amorphous ZrF$_4$ (a-ZrF$_4$), reaction Zr* + F* + Zn(C2H5)2(g) → Zr(C2H5)* + ZnF(C2H5)(g) at a top Zr atom (originally bonded to 6 F), 1.39 nm² surface cell by HSE06-D3(BJ)//r2SCAN+rVV10 (remark: not checked against measurements; one site of one small amorphous model) => ligand uptake energy (negative = exothermic) 0.89 eV
HfO$_2$(-111) (monoclinic, fluorinated surface, 18.3 F/nm²), reaction Hf(HCOO)* + F* + HCOOH(g) → Hf(HCOO)2* + HF(g) at a top Hf atom (originally bonded to 6 F; already out on the surface, 6.3 Å from its lattice site), 1.31 nm² supercell with the surface rebuilt by HSE06-D3(BJ)//r2SCAN+rVV10 (remark: not checked against measurements; includes a rearrangement of the surface; the surface has many rebuilt forms, and lower ones may exist; the surface is metastable, as it has a lower form) => ligand uptake energy (negative = exothermic) -0.42 eV
(100) facet of HfF$_4$, reaction Hf(OH)* + F* + H2O(g) → Hf(OH)2* + HF(g) at a top Hf atom (originally bonded to 6 F), 1.52 nm² surface cell by HSE06-D3(BJ)//r2SCAN+rVV10 (remark: not checked against measurements) => ligand uptake energy (negative = exothermic) 0.25 eV